* cubic LuRbCs2H6 in Fm-3m, No. 225, gap: HSE06, wavelength: 589, thickness: 500: r2SCAN calculated Kane energy at the minimum direct band gap 1.97 eV
* orthorhombic AgSbO3 in Pmma, No. 51, gap: HSE06, wavelength: 589, thickness: 500: r2SCAN calculated Kane energy at the minimum direct band gap 0.00 eV
* monoclinic In2KCsF6 in Pc, No. 7, gap: HSE06, wavelength: 589, thickness: 500: r2SCAN+rVV10 calculated Kane energy at the minimum direct band gap 0.00 eV
* orthorhombic PtSr2O4 in Pbca, No. 61, gap: HSE06, wavelength: 589, thickness: 500: r2SCAN calculated Kane energy at the minimum direct band gap 0.00 eV
* rhombohedral CoZr4As6O24 in R-3, No. 148, gap: HSE06, wavelength: 589, thickness: 500: r2SCAN+U calculated Kane energy at the minimum direct band gap 0.00 eV
* CoSc2O4 in Fd-3m, gap: HSE06, wavelength: 589, thickness: 500: r2SCAN+U calculated Kane energy at the minimum direct band gap 0.00 eV